Compound & Space group & System & Theory & Remark & Result \\
\hline
cubic PbHfO3 & Pm-3m & - & HLE16 & doubtful & direction-averaged hole mass m_h (harmonic mean) 2.000 m0 \\
Cs2GeCl3Br & No. 107 & - & DFT (PBEsol) & - & direction-averaged hole mass m_h (harmonic mean) 0.206 m0 \\
C16H4Br4N4 & No. 2 & (100) in-plane biaxial strain of +2.4% & vdW-DF2 & - & direction-averaged hole mass m_h (harmonic mean) 1.718 m0 \\
PuCl3 & P63/mmc & - & r2SCAN meta-GGA & doubtful & direction-averaged hole mass m_h (harmonic mean) 3.795 m0 \\
KTaO3 & Pm-3m & +2% biaxial strain in the (110) plane, other dimensions held & DFT (PBEsol) & doubtful & direction-averaged hole mass m_h (harmonic mean) 1.503 m0 \\
C5Cl2BrI2N & No. 14 & - & HSE06+D3(BJ) & doubtful & direction-averaged hole mass m_h (harmonic mean) 2.183 m0 \\
SrCaBi4O8 & Cm & - & TASK & doubtful & direction-averaged hole mass m_h (harmonic mean) 2.099 m0 \\
BaAlGeH & P3m1 & - & TASK & - & direction-averaged hole mass m_h (harmonic mean) 1.302 m0 \\
C8H5ClN4 & P-1 & -0.5% biaxial strain in the (001) plane & rVV10 & - & direction-averaged hole mass m_h (harmonic mean) 1.995 m0; strain energy E_s 0.069 meV/atom; mean biaxial stress (tension positive) -0.156 GPa \\
HgZn5Te6 & No. 156 & - & DFT (PBEsol) & - & direction-averaged hole mass m_h (harmonic mean) 0.177 m0 \\
Li2ZnBr2I2 & No. 1 & -1% uniaxial strain parallel to [010] & r2SCAN meta-GGA & - & direction-averaged hole mass m_h (harmonic mean) 1.194 m0; strain energy E_s 0.102 meV/atom; uniaxial stress (+ tensile, − compressive) -0.106 GPa \\
wurtz-stannite AgCd2GaS4 & - & (001) in-plane biaxial strain of -4.5% & GLLB-SC & - & direction-averaged hole mass m_h (harmonic mean) 0.518 m0 \\